First-principles data

Ti2CTe2 (I4/mmm, #139), isolated sheet, 1 layer | DFT (LDA) | cleavage energy 0.3 J/m^2
cuprous iodide (P3m1, #156), isolated sheet, 3 layers | DFT (LDA) | cleavage energy 0.1 J/m^2
cupric selenide (P4/nmm, #129), isolated sheet, 2 layers | PBE+D3(BJ) | cleavage energy 0.8 J/m^2
ordered SnS1.5Se0.5 (C2/m, #12), isolated sheet, 1 layer | PET-MAD-S 1.6+D3(BJ) (machine-learned potential) | cleavage energy 0.3 J/m^2